Within LAK + Boltzmann transport, Si-terminated C54 TiSi2(010) with a flat, clean surface (cut with its top layer 0.62 Å above the next (Si) layer, primitive surface cell, with a the shortest axis and c the longest) (remark: the same calculation in r2SCAN missed its lab check on pure metals) is found to have a surface diffuseness 1 − p (0 = fully specular) of 0.182, a dρ/d(1/t) per surface in the thick-film limit, averaged over transport directions of 3.53 μΩ cm nm, a (ρ − ρ_bulk)·d per surface of a thick film, current parallel to [100] of 1.55 μΩ cm nm, a (ρ − ρ_bulk)·d per surface of a thick film, current parallel to [001] of 5.52 μΩ cm nm, a fraction of drift momentum lost in electron scattering, 1 - p, before relaxation (0 if specular) of 0.140 and a resistivity size-effect coefficient per surface, Δρ × t, thick-film limit, diffuse limit (p = 0) of 19.37 μΩ cm nm.

Within rev-vdW-DF2, the reaction SiH4* + Cl* → SiH3* + HCl* on Ni/Si-terminated NiSi(111) (remark: this method missed its lab check; DFT didn't follow the whole path) is found to have a reaction barrier referenced to the separately adsorbed reactants of 1.29 eV.